ZnSc3N2 (space group P63/mmc), (10-10) surface by r2SCAN -> vacuum work function 2.96 eV
Pt₂Te(112̄2) (space group P6₃/mmc, no. 194) by r2SCAN -> vacuum work function 4.87 eV
Sc₄ZrN₅(001) (space group I4/mmm, no. 139) by r2SCAN -> vacuum work function 2.62 eV
TaMoB(041) (space group Cmcm, no. 63) by r2SCAN -> vacuum work function 4.93 eV
Ni3PdSi4 (space group P21/m), (016) surface, no spin by r2SCAN -> vacuum work function 4.69 eV
α-Zr (space group P63/mmc), (10-13) surface by r2SCAN -> vacuum work function 3.50 eV [expt.: Zr (P63/mmc): work function = 4.09 eV]
Ru₅Si₃(201) (space group Pbam, no. 55) by r2SCAN -> vacuum work function 4.89 eV
Y3Ni (space group Pnma), (110) surface by r2SCAN -> vacuum work function 3.30 eV
Fe2Pt (space group I4/mmm), (102) surface by r2SCAN -> vacuum work function 4.51 eV
Sc₃MgIn(100) (space group Cmcm, no. 63) by r2SCAN -> vacuum work function 3.64 eV
BaAu₁₁Zn(041) (space group C2/m, no. 12) by r2SCAN -> vacuum work function 4.41 eV
Hf₃Se(010) (space group Cmcm, no. 63) by r2SCAN -> vacuum work function 3.89 eV